{"formula": "Cu3Te2", "sg": "P21/m", "xc": "DFT-r2SCAN", "mean net atomic charge of Cu from Bader analysis [e]": 0.21, "mean net atomic charge of Te from Bader analysis [e]": -0.31}
{"formula": "Rb2MnZrSe4", "sg": "Fddd", "xc": "r²SCAN+rVV10", "mean net atomic charge of Rb from Bader analysis [e]": 0.83, "mean net atomic charge of Mn from Bader analysis [e]": 1.04, "mean net atomic charge of Zr from Bader analysis [e]": 1.85, "mean net atomic charge of Se from Bader analysis [e]": -1.14}
{"formula": "InLiRbF5", "sg": "C2/c", "xc": "DFT-r2SCAN", "mean net atomic charge of Rb from Bader analysis [e]": 0.91, "mean net atomic charge of Li from Bader analysis [e]": 0.92, "mean net atomic charge of In from Bader analysis [e]": 2.20, "mean net atomic charge of F from Bader analysis [e]": -0.81}
{"formula": "MgSO3", "sg": "R-3", "xc": "DFT-r2SCAN", "mean net atomic charge of Mg from Bader analysis [e]": 1.78, "mean net atomic charge of S from Bader analysis [e]": 2.63, "mean net atomic charge of O from Bader analysis [e]": -1.47}